LaCoH₆ [R-3m], -0.5% biaxial strain in the (0001) plane; DFT (PBEsol) (remark: without LO-TO splitting); highest optical phonon frequency at Γ 1928 1/cm
Ba₂LaZrO₆ [C2/m]; hybrid DFT (HSE06); frequency of the lowest Γ-point optical mode (negative values denote imaginary frequencies) 62.68 1/cm
BSi2As [I-42d], +0.5% biaxial strain in the (100) plane; DFT (PBEsol); calculated band gap E_g 0.00 eV
KTlTeSe₄ [Cm], +2.4% biaxial strain in the (001) plane, other dimensions held; MN12-SX; calculated lowest direct band-gap energy E_dir 1.692 eV
Nb₃Mo₅ [Cmmm]; DFT (PBEsol); density of states within about 0.2 eV of the Fermi energy 0.552 states/eV per atom; Voigt–Reuss–Hill shear modulus 97.08 GPa; modulus of elasticity (Hill average) 257.0 GPa; Poisson's ratio (Voigt–Reuss–Hill average) 0.324; longitudinal sound velocity v_l (polycrystalline) 6.162 km s⁻¹; v_t (polycrystal) 3.147 km s⁻¹
Cs₂SrSn₂Se₄ [C2/m]; hybrid DFT (HSE06); nearest-neighbor distance averaged over Se atoms 2.709 Å
CsAgC₂ [P4/mmm]; hybrid DFT (HSE06) (remark: doubtful); harmonic average of the effective mass of holes over crystal directions 0.982 m0
Zr₂PdNiZn₂In₂ [P-4m2]; HISS; calculated band gap E_g 0.00 eV